Calculated properties

Q: What does RPBE on r²SCAN geometries give for a single interstitial Ge atom in a-TaC (starting positions at the largest voids, after relaxation, mean over sites) (remark: not checked against measurements; a learned potential made the glass; an estimate, as the glass settled further at some sites; the glass settled further at some sites)?
A: The solution energy relative to bulk Ge is 0.94 eV.

Task: estimate the DD-PBE0 on r²SCAN geometries result for an extra Sn atom in amorphous TiO2 (charge +4, Fermi level at mid-gap, mean over cells' lowest sites) (remark: not checked against measurements; a learned potential made the glass).
Answer: formation energy with μ_Sn set to the energy of an isolated Sn atom -6.34 eV

Task: estimate the RPBE on r²SCAN geometries result for a Ni atom occupying a N lattice site (Ni_N) in Ta4N3 [I4/mmm, No. 139] (vacancy-ordered rock-salt structure, lowest-energy inequivalent site) (remark: not checked against measurements).
Answer: dissolution energy of Ni with bulk Ni and N2 as reference states 4.05 eV

Q: What does PBEsol on r²SCAN geometries give for Sb at a substitutional site (Sb_Nb) in Nb (niobium) [Im-3m, No. 229] (remark: not checked against measurements)?
A: The solution energy of Sb relative to bulk Sb is -1.04 eV.